[hybrid DFT (HSE06)] CaSrCsO6Br (space group R3): calculated band gap = 3.38 eV
[PBEsol+SOC] Pt3Co3MoTi (space group P-4m2): calculated band gap = 0.00 eV
[vdW-DF-C09] Pb2MgNSb (space group P4/mmm): calculated band gap = 0.00 eV
[hybrid DFT (HSE06)] Pt6Cu2Zn (space group Fmmm), on the lattice of Au6Cu2Zn (remark: doubtful: it relaxed to a cell whose proportions differ from the given one's by over 8%): calculated band gap = 0.00 eV
[DFT (LDA)] BiGaTe2 (space group R-3m) (remark: doubtful: the gap is so narrow that the bands may be crossed or inverted): calculated band gap = 0.06 eV
[HSE06+D3] CSe2 (space group P42/mnm), at 4.5 GPa: calculated band gap = 1.89 eV
[HISS] C12H8AgN5O3 (space group C2), pressurized to 4 GPa: calculated band gap = 3.44 eV
[rMS-RPBEl] RuHf11 (space group Immm), biaxially strained by -3.6% in the (010) plane: calculated band gap = 0.00 eV
[r²SCAN+D3(BJ)] FeTeCl7 (space group P1): calculated band gap = 1.93 eV
[hybrid DFT (HSE06)] Cu2Y2Li (space group P4/mbm): calculated band gap = 0.00 eV
[DFT (PBEsol)] Sn5SSe3Te (space group I4mm), on the lattice of Pb5SSe3Te (remark: doubtful: the gap is so narrow that the bands may be crossed or inverted): calculated band gap = 0.09 eV
[PBEsol+DMFT] PbRuBa2S6 (space group P4/mmm): calculated band gap = 0.00 eV
[hybrid DFT (HSE06)] Sb2Ga2PAs3 (space group F-43m): calculated band gap = 0.00 eV
[evGW0@r²SCAN] GeSi5 (space group C222), biaxially strained by -1.5% in the (001) plane: calculated band gap = 0.86 eV
[r²SCAN+SOC] AgPd2Zn (space group Fm-3m), started as Fm-3m: calculated band gap = 0.00 eV
[r²SCAN-L] Ti4NbMo3Fe4 (space group P2/m), at 8 GPa: calculated band gap = 0.00 eV